Computed values

CeGaSe2 (P21/m) | r²SCAN | nearest-neighbour bond length d(Ga–Se) 2.47 Å | nearest-neighbour bond length d(Ce–Se) 3.06 Å
BaCdZn2F8 (No. 2) | r²SCAN | calculated smallest valence-to-conduction band separation at the same k-point 4.67 eV
SrThP2 (No. 166) | r2SCAN+rVV10 | electron effective mass m_n* (density of states) 0.85 m_e | N_C (300 K) 1.9e+19 per cm³ | CB1–CB2 separation 1.93 eV | m_h 0.61 m_e | hole density-of-states effective mass 1.0 m_e | effective valence band density of states (300 K) 2.6e+19 per cm³
NbWMn4 (No. 164) | r²SCAN | 4d-projected local density of states at the Fermi level per eV per niobium atom 0.86 | 5d-projected local density of states at the Fermi level per eV per tungsten atom 0.89 | 3d-projected local density of states at the Fermi level per eV per manganese atom 0.53
CsCeScS5 (Cmcm) | r2SCAN+rVV10 | magnitude of e²qQ/h at the Sc site 6.65 MHz | highest ν_NQR(Sc) 1.40 MHz
CeScBr6 (No. 162) | r2SCAN+rVV10 | conduction-band effective mass 13.00 m_e
UTcC2 (Pnma) | r²SCAN | formation energy -0.27 eV/atom
Y2AgO2 (I4/mmm) | r²SCAN | calculated energy band gap 0.00 eV
AuTa2Se6 (No. 12) | r2SCAN+rVV10 | imaginary part of the dielectric constant due to interband transitions at 3 eV 7.5 | imaginary part of the dielectric constant due to interband transitions at 5 eV 13
Cs2DyCl5 (No. 62) | r2SCAN+rVV10 | electron effective mass along b 0.57 m_e | electron effective mass along [100] 20 m_e
Bi6SnSe10 (R-3m) | r2SCAN+rVV10 shifted to the HSE06 gap | calculated blueshift of the absorption onset from the bandgap 0.42 eV | direct optical absorption onset E_onset at 10 μm⁻¹ 1.61 eV | linear absorption coefficient (direct transitions, 589 nm) 29 per μm | photovoltaic efficiency limit of a 0.5 μm film from direct optical transitions 19.0 %
TaH6C2O2Br3 (No. 2) | r2SCAN+rVV10 | formation energy -0.81 eV/atom
TlO(OH) (No. 31) | r2SCAN shifted to the HSE06 gap | n(0) 2.31 | high-frequency dielectric constant 5.33 | real refractive index (589 nm) 2.43 | optical anisotropy Δn in the long-wavelength limit 0.073 | refractive-index anisotropy at 589 nm 0.105 | direct optical absorption onset E_onset at 1 μm⁻¹ 1.19 eV
Ba3AuIn3Ge2 (P-62m) | HSE | calculated energy band gap 0.00 eV
Rb2GeB4O9 (No. 4) | r²SCAN | occupation n_2p per B atom 1.1 | centroid of the occupied B 2p PDOS (E_VBM = 0) -5.02 eV | occupation n_2p per O atom 5.0 | centroid of the occupied O 2p PDOS (E_VBM = 0) -3.03 eV
Ti5AlTe2 (No. 140) | r²SCAN | V_zz at the Al nucleus 0.46 ×10²¹ V/m² | aluminum electric field gradient (EFG) asymmetry parameter 0.00 | magnitude of e²qQ/h at the Al site 1.63 MHz | highest ν_NQR(Al) 0.490 MHz | V_zz at the Te nucleus 12.1 ×10²¹ V/m² | tellurium electric field gradient (EFG) asymmetry parameter 0.76